Calculated properties

Compound	Space group	Method	Alloy formation enthalpy from the Fm-3m parent compounds PbTe and SnTe [meV atom⁻¹]
cubic Sn3PbTe4	Pm-3m	LDA	4.977